Computed values

V$_{4}$O$_{7}$F$_{5}$ [P1] | r²SCAN+U | averaged V self-IFC: 579 N/m | averaged O self-IFC: 278 N/m | averaged F self-IFC: 127 N/m
V2Si2O7 [Fd-3m] | r²SCAN+U | averaged V self-IFC: 246 N/m | averaged Si self-IFC: 524 N/m | averaged O self-IFC: 333 N/m
olivine MgNiSiO$_{4}$ | r²SCAN+U | averaged Mg self-IFC: 157 N/m | averaged Ni self-IFC: 213 N/m | averaged Si self-IFC: 733 N/m | averaged O self-IFC: 295 N/m
Cd$_{3}$PCl$_{3}$ [P$\bar{3}$m1] | r²SCAN+rVV10 | averaged Cd self-IFC: 94 N/m | averaged P self-IFC: 194 N/m | averaged Cl self-IFC: 53 N/m